Calculated properties

| formula | symmetry | functional | G-modulus [GPa] | E-modulus [GPa] | Poisson coefficient | density ρ [g cm⁻³] | modulus of hydrostatic compression [GPa] | A^U |
|---|---|---|---|---|---|---|---|---|
| C7H5CdN3S2 | P2_1/c | r2SCAN+rVV10 | 6.7 | 17.6 | 0.31 | 2.18 | 14.4 | 1.3 |
| Sc4Sb3 | I-43d | DFT-r2SCAN | 40.0 | 102 | 0.28 | 5.47 | 76.0 | 0.10 |
| Ca6Sb3O2 | I4/mmm | r2SCAN+rVV10 | 23.8 | 62.3 | 0.31 | 3.86 | 53.5 | 1.6 |
| FePtAu2 | P4mm | DFT-r2SCAN | 39.4 | 110 | 0.39 | 17 | 173 | 0.48 |
| Ba2Mg6ZnIn | R-3m | DFT-r2SCAN | 20.3 | 49.7 | 0.23 | 3.33 | 30.3 | 0.34 |
| Ba2Nb5O9 | P4/mmm | DFT-r2SCAN | 115 | 289 | 0.25 | 6.86 | 192 | 0.20 |
| LiSr2ReN4 | P2_1/m | DFT-r2SCAN | 45.0 | 114 | 0.27 | 5.92 | 81.8 | 0.51 |
| Y2Pd5Si2 | P4/mmm | DFT-r2SCAN | 57.8 | 152 | 0.32 | 8.29 | 140 | 0.38 |